First-principles data

PET-OMat-S (machine-learned potential) run on Ca2InGaN2 [P4mm], at 3 GPa (remark: without LO-TO splitting) finished: highest phonon wavenumber at q = 0 (without LO–TO splitting) = 684 1/cm
DFT (r2SCAN) run on AlB4N5 [R3m], pressurized to 20 GPa finished: cell volume per atom = 6.4 A^3/atom
hybrid DFT (HSE06) run on tin silicide Sn7Si [R3m], -0.75% (11-20) biaxial strain finished: calculated E_gap = 0.00 eV
TM run on intermetallic MgSrRh4 [F-43m] finished: cell volume per atom = 17.4 A^3/atom
PET-MAD-S 1.6+D3(BJ) (machine-learned potential) run on SbS2 [C2/m], -0.5% biaxial strain in the (001) plane finished: cell volume per atom = 22.9 A^3/atom
DFT (LDA) run on CaCuTeF [P4/nmm], +0.75% (001) biaxial strain finished: calculated lowest direct band-gap energy E_dir = 1.388 eV
hybrid DFT (HSE06) run on AuAgS4 [P2/c] finished: calculated lowest direct band-gap energy E_dir = 1.563 eV, hole effective mass m_h* harmonically averaged over directions = 0.505 m0
MACE-MPA-0 (machine-learned potential) run on HfMnRu2 [P4/mmm] finished: softest optical mode frequency at q = 0 (negative if unstable) = 124.8 1/cm
DFT-PBEsol run on intermetallic CaMg2Al2 [I4/mmm] (remark: doubtful: the cell is unstable against strain in DFT) finished: C11 = 26.15 GPa, C12 = 66.46 GPa, C13 = 29.50 GPa, C33 = 97.89 GPa, C44 = 35.81 GPa
RPA@r2SCAN run on WRu2Si [P4/mmm] finished: E_form = -0.31 eV/atom
optB88-vdW run on stannite Cu2MnSnSe4 [I-42m], +2% (001) biaxial strain finished: N(E) within ~0.2 eV of E_F = 0.139 states/eV per atom, spin polarization P close to the Fermi level = 16.76 %, largest atomic spin magnetic moment = 4.130 μB
SevenNet-l3i5 (machine-learned potential) run on intermetallic Sr2RhGa [R3m] finished: E_form = -0.60 eV/atom
DFT-PBEsol run on Ti3Mo2Ge3C8 [P3m1] finished: N(E) within ~0.4 eV of E_F = 0.333 states/eV per atom, polycrystalline shear modulus in the Voigt-Reuss-Hill approximation = 63.28 GPa, E_VRH = 170.5 GPa, C11 = 303.5 GPa, C12 = 133.6 GPa, C13 = 112.3 GPa
hybrid DFT (HSE06) run on intermetallic Zr5Hg [P4/mmm] (remark: without LO-TO splitting) finished: highest phonon wavenumber at q = 0 (without LO–TO splitting) = 190 1/cm
BLYP run on intermetallic NbCu2 [I4/mmm], cell parameters taken from NbNi2 finished: N(E) within ~0.2 eV of E_F = 0.827 states/eV per atom, mean Fermi velocity ⟨v_F⟩ = 3.234 10⁵ m/s
DFT (LDA) run on intermetallic ZrMoZn4 [F-43m], -0.5% (111) biaxial strain finished: N(E) within ~0.2 eV of E_F = 0.465 states/eV per atom, E_strained − E_unstrained = 0.669 meV/atom, average in-plane stress (tensile positive) = -1.619 GPa